## Rb₂SbSeCl₅ (space group I4mm)
r2SCAN meta-GGA results
optical transition energy (median): 6.903 eV

## rocksalt sodium fluoride, (001) biaxial strain, ε = +1.6%
TASK results
harmonic average of the effective mass of holes over crystal directions: 3.402 m₀

## 1:2 ordered perovskite barium magnesium tantalum oxide, 3 GPa
MS2 results
conduction-band effective mass: 0.70 m₀

## RhMgCa₂O₆ (space group R3̄)
DFT (PBEsol) results
remark: not the ground state
mean density of states in a window of roughly ±0.2 eV centred on EF: 0.745 states/eV per atom
highest spin magnetic moment among all atomic sites: 0.000 Bohr magnetons

## C13H6F3I2N (space group P212121)
HSE06+D3 results
computed energy band gap: 3.31 eV

## Ga₂MgGeN₄ (space group Pmm2)
PET-OMAD-S (machine-learned potential) results
E_f: -0.58 eV atom⁻¹

## thoreaulite (SnTa₂O₆), +2% [010] uniaxial strain, lateral dimensions fixed
MS0 results
computed energy band gap: 2.41 eV

## CoSc₂Mg (space group P4/mmm)
revTPSS results
remark: doubtful: the cell isn't fully relaxed
E_f: -0.21 eV atom⁻¹

## NiFe₃ (space group Immm), in the Fe₃Pt lattice
DFT (PBEsol) results
μ_orb of the most magnetic element: 0.056 Bohr magnetons

## Cd₄Pb₆Se₄TeS₅ (space group Pm), uniaxial strain ε = -4.5% along [100]
HSE06 hybrid DFT results
volume per atom: 25.9 Å^3/atom

## Al₃Tl₄AgBa₂ (space group P4̄m2)
DFT-LDA results
E_f: -0.26 eV atom⁻¹

## CrAgTeF₂ (space group P4/mmm), moments aligned in the same direction
DFT (PBEsol) results
mean density of states in a window of roughly ±0.4 eV centred on EF: 0.273 states/eV per atom
spin polarization near the Fermi level: 62.26 %
highest spin magnetic moment among all atomic sites: 3.198 Bohr magnetons